First-principles data

1. Mn-doped Σ9 (114)[1-10] symmetric tilt grain boundary of fcc Cu, area per solute atom of 1.08 nm²: r²SCAN (remark: not checked against measurements) surface segregation energy from a substitutional site in bulk Cu, solute at its most stable site on either fracture surface (negative if bound) -0.23 eV
2. SiH4 on β-Ga2O3(010) with a fluorinated surface of 2.9 terminal and 8.7 bridging F per nm², undissociated, 0.73 molecules/nm²: RPA+rSE@PBEsol//r2SCAN+rVV10 (remark: not checked against measurements; the surface is metastable, as it has a lower form) adsorption energy, defined as E(adsorbate/surface) − E(surface) − E(free adsorbate) -0.56 eV
3. gas-phase dissociative electron attachment e⁻ + SeCl(OMe) → Se(OMe)⁻ + Cl: B2GP-PLYP-D3(BJ)//ωB97X-D3(BJ) (remark: not checked against measurements) reaction threshold energy from thermochemistry at 0 K 0.79 eV
4. RhZn (Pm-3m), r2SCAN structure: r²SCAN ρ₀ × λ, isotropic constant electron mean free path 7.35 ×10⁻¹⁶ Ω m²